Simulation summary

We ran r2SCAN on Sn2AsSe (R-3m) (in the Sn2AsTe lattice) and found that its basal-plane ρλ is 11.53 10⁻¹⁶ Ω m² and its ρλ along the c-axis is 14.49 10⁻¹⁶ Ω m².

When HfTi2Zn (P4/mmm) is calculated with PBEsol, the basal-plane ρλ is 17.47 10⁻¹⁶ Ω m², the ρλ along the c-axis is 16.71 10⁻¹⁶ Ω m², the polycrystalline Poisson's ratio ν (Hill average) is 0.288, the longitudinal acoustic velocity (polycrystalline average) is 4.799 km s⁻¹, the transverse sound velocity vt of the polycrystalline aggregate is 2.618 km s⁻¹ and the Debye temperature from elastic wave velocities is 339.7 K.

We ran vdW-DF2 on bcc Nb (uniaxial strain ε = -0.75% along [001]) and found that its basal-plane ρλ is 4.132 10⁻¹⁶ Ω m², its ρλ along the c-axis is 4.060 10⁻¹⁶ Ω m², its ΔE vs. the undeformed cell is 0.527 meV/atom and its longitudinal stress in uniaxial tension (+) or compression (−) is -0.932 GPa.

When Mo2IrSi3 (P4/mmm) is calculated with PBEsol, the basal-plane ρλ is 6.807 10⁻¹⁶ Ω m², the ρλ along the c-axis is 9.808 10⁻¹⁶ Ω m², the polycrystalline Poisson's ratio ν (Hill average) is 0.381, the longitudinal acoustic velocity (polycrystalline average) is 5.833 km s⁻¹, the transverse sound velocity vt of the polycrystalline aggregate is 2.558 km s⁻¹ and the Debye temperature from elastic wave velocities is 361.8 K.

We ran PBEsol on PtAu (P4/nmm) and found that its basal-plane ρλ is 6.945 10⁻¹⁶ Ω m² and its ρλ along the c-axis is 11.02 10⁻¹⁶ Ω m².

When Y2ZrInO (P4/mmm) is calculated with PBEsol, the basal-plane ρλ is 16.62 10⁻¹⁶ Ω m², the ρλ along the c-axis is 20.49 10⁻¹⁶ Ω m², the polycrystalline Poisson's ratio ν (Hill average) is 0.284, the longitudinal acoustic velocity (polycrystalline average) is 5.068 km s⁻¹, the transverse sound velocity vt of the polycrystalline aggregate is 2.781 km s⁻¹ and the Debye temperature from elastic wave velocities is 340.5 K.

When AuCuCoSn (P3m1) (at 15 GPa) is calculated with r2SCAN, the basal-plane ρλ is 11.49 10⁻¹⁶ Ω m² and the ρλ along the c-axis is 17.90 10⁻¹⁶ Ω m².

When WIr2In (P4/mmm) is calculated with r2SCAN, the basal-plane ρλ is 9.205 10⁻¹⁶ Ω m² and the ρλ along the c-axis is 9.193 10⁻¹⁶ Ω m².

We ran r2SCAN on LaIrPt (P-6m2) and found that its basal-plane ρλ is 66.52 10⁻¹⁶ Ω m² and its ρλ along the c-axis is 94.48 10⁻¹⁶ Ω m².

We ran r2SCAN on Ti2NAs (R3m) and found that its basal-plane ρλ is 37.39 10⁻¹⁶ Ω m² and its ρλ along the c-axis is 42.35 10⁻¹⁶ Ω m².

We ran r²SCAN+rVV10 on CoGa2 (P4/mmm) and found that its basal-plane ρλ is 7.659 10⁻¹⁶ Ω m² and its ρλ along the c-axis is 15.87 10⁻¹⁶ Ω m².

When IrPt2 (I4/mmm) is calculated with r2SCAN, the basal-plane ρλ is 3.873 10⁻¹⁶ Ω m² and the ρλ along the c-axis is 4.095 10⁻¹⁶ Ω m².

We ran PBEsol on Pt2MgGa (P4/mmm) (in the Pt2AgGa lattice) and found that its basal-plane ρλ is 14.03 10⁻¹⁶ Ω m² and its ρλ along the c-axis is 11.42 10⁻¹⁶ Ω m².

We ran PBEsol on CaMgGe (P63/mmc) and found that its basal-plane ρλ is 47.66 10⁻¹⁶ Ω m², its ρλ along the c-axis is 50.19 10⁻¹⁶ Ω m², its polycrystalline Poisson's ratio ν (Hill average) is 0.191, its longitudinal acoustic velocity (polycrystalline average) is 5.209 km s⁻¹, its transverse sound velocity vt of the polycrystalline aggregate is 3.220 km s⁻¹ and its Debye temperature from elastic wave velocities is 374.0 K.

When W2Al (I4/mcm) is calculated with PBEsol, the basal-plane ρλ is 22.35 10⁻¹⁶ Ω m², the ρλ along the c-axis is 8.555 10⁻¹⁶ Ω m², the polycrystalline Poisson's ratio ν (Hill average) is 0.301, the longitudinal acoustic velocity (polycrystalline average) is 5.216 km s⁻¹, the transverse sound velocity vt of the polycrystalline aggregate is 2.783 km s⁻¹ and the Debye temperature from elastic wave velocities is 374.3 K.

We ran r2SCAN on HfAgGa (P-6m2) (in the HfAgSi lattice) and found that its basal-plane ρλ is 15.50 10⁻¹⁶ Ω m² and its ρλ along the c-axis is 9.976 10⁻¹⁶ Ω m².

When Zr2ZnAl (P4/mmm) is calculated with r2SCAN, the basal-plane ρλ is 9.166 10⁻¹⁶ Ω m² and the ρλ along the c-axis is 27.45 10⁻¹⁶ Ω m².

We ran PBEsol on TaPd (P4/nmm) and found that its basal-plane ρλ is 9.696 10⁻¹⁶ Ω m² and its ρλ along the c-axis is 18.30 10⁻¹⁶ Ω m².

We ran PBEsol on NbSiSb (P4/nmm) and found that its basal-plane ρλ is 41.85 10⁻¹⁶ Ω m², its ρλ along the c-axis is 48.30 10⁻¹⁶ Ω m², its polycrystalline Poisson's ratio ν (Hill average) is 0.203, its longitudinal acoustic velocity (polycrystalline average) is 6.242 km s⁻¹, its transverse sound velocity vt of the polycrystalline aggregate is 3.812 km s⁻¹ and its Debye temperature from elastic wave velocities is 479.2 K.

We ran PBEsol on CaNi2Al (R-3m) (in the CaNi2Ga lattice) and found that its basal-plane ρλ is 7.710 10⁻¹⁶ Ω m² and its ρλ along the c-axis is 26.65 10⁻¹⁶ Ω m².

We ran r2SCAN on Y2AgC (R-3m) and found that its basal-plane ρλ is 11.97 10⁻¹⁶ Ω m² and its ρλ along the c-axis is 18.97 10⁻¹⁶ Ω m².

We ran PBEsol on YZrB4 (P6/mmm) (1:1 superlattice) and found that its basal-plane ρλ is 11.64 10⁻¹⁶ Ω m², its ρλ along the c-axis is 15.35 10⁻¹⁶ Ω m², its polycrystalline Poisson's ratio ν (Hill average) is 0.133, its longitudinal acoustic velocity (polycrystalline average) is 9.170 km s⁻¹, its transverse sound velocity vt of the polycrystalline aggregate is 5.966 km s⁻¹ and its Debye temperature from elastic wave velocities is 878.9 K.

When SrMgZn2 (R-3m) (in the SrMgCu2 lattice) is calculated with PBEsol, the basal-plane ρλ is 10.14 10⁻¹⁶ Ω m² and the ρλ along the c-axis is 17.34 10⁻¹⁶ Ω m².

When TiCu2Sb (P4/mmm) is calculated with r2SCAN, the basal-plane ρλ is 11.72 10⁻¹⁶ Ω m² and the ρλ along the c-axis is 20.52 10⁻¹⁶ Ω m².